Simulation summary

germanium (Ge), Sn_Ge center, 0 charge state, lattice parameters fixed at experimental values by DFT (r2SCAN) → q_Bader(Ge) averaged over 4 atoms 2.6 Å from the defect center -0.10 e, q_Bader(Ge) averaged over 11 atoms 4.0 Å from the defect center 0.00 e, q_Bader(Ge) averaged over 4 atoms 4.7 Å from the defect center 0.00 e